Simulation summary

compound, space group, case, method, remark, result
Cs3Au3P2, R-3m, "+2.25% uniaxial strain along [11-20], other dimensions held", DFT-PBEsol, -, "energy difference ΔE with respect to the unstrained lattice 1.337 meV per atom; σ (uniaxial, tension positive) 0.595 GPa"
Ba4Li3AgSb4, #44, -, DFT-PBEsol, -, lowest zone-center optical phonon frequency (negative if imaginary) 55.40 1/cm
In4Pb3GeTe4, #8, -, DFT-HSE06, -, mean density of states in a window of roughly ±0.4 eV centred on EF 0.068 states/eV per atom
SrCdSbH, P3m1, -, TASK, -, calculated band gap Eg 2.04 eV
LaAgZnGa2, #119, -, HSE12+SOC, -, calculated band gap Eg 0.00 eV
LaPtGa3, #107, -, r²SCAN+SOC, -, mean density of states in a window of roughly ±0.2 eV centred on EF 0.419 states/eV per atom
Co4Hf3Ga, #229, -, DFT-PBEsol, -, E_form -0.38 eV atom⁻¹
Cd2HgZn2Se5, #160, on the lattice of Cd2HgZn2S5, DFT-HSE06, -, calculated minimum direct band gap 1.347 eV
BaIr2P2, #139, -, SCAN+rVV10, -, E_form -0.95 eV atom⁻¹
Ca4ZnCdAs4, #8, -, DFT (LDA), -, hole effective mass mh* harmonically averaged over directions 0.249 m_0
NbMoSi4C6, #25, -, MACE-MPA-0 (machine-learned potential), -, V/N 11.4 A^3/atom
ScGa2Al2N5, R3m, -1% biaxial strain in the (0001) plane, evGW0@r²SCAN, -, calculated minimum direct band gap 4.013 eV
Cd3S2Te, #160, -, HISS, -, calculated band gap Eg 1.15 eV
GaAlSb2, R3m, -, DFT-PBEsol, -, E_form -0.11 eV atom⁻¹
Ga2Al5P4As3, #160, -, DFT-r2SCAN, without LO-TO splitting, highest phonon wavenumber at q = 0 (without LO–TO splitting) 465 1/cm
GaB2NAs2, #156, -, WC, -, V/N 13.3 A^3/atom
V3Mo3Ni2, #155, -, optB88-vdW, -, mean density of states in a window of roughly ±0.2 eV centred on EF 1.489 states/eV per atom; spin polarization near the Fermi level 3.46 %; largest local spin magnetic moment μ_spin 0.181 μ_B
CaTiIrIn, #216, -, DFT-PBEsol, -, average electron effective mass 1.17 m_0
MgLaRhGe2, #119, -, LDA (VWN), -, mean density of states in a window of roughly ±0.2 eV centred on EF 0.458 states/eV per atom
CaLaInSn, #216, -, DFT-PBEsol, -, lowest zone-center optical phonon frequency (negative if imaginary) 104.7 1/cm; λe-ph 0.735; electron mean free path (EMFP) at 300 K 3.252 nm
Cd5ZnSeS3Te2, #8, -3% biaxial strain in the (010) plane, DFT-HSE06, -, V/N 27.3 A^3/atom
ZrSnSSe3, P3m1, at 1.5 GPa, r²SCAN+rVV10, -, lowest zone-center optical phonon frequency (negative if imaginary) 29.07 1/cm
Al2Ga2P2AsSb, Pmm2, -, vdW-DF3-opt1, -, V/N 23.0 A^3/atom
Ba2MgSe2Cl2, #139, on the lattice of Ba2MgS2Cl2, BLYP, without LO-TO splitting, highest phonon wavenumber at q = 0 (without LO–TO splitting) 343 1/cm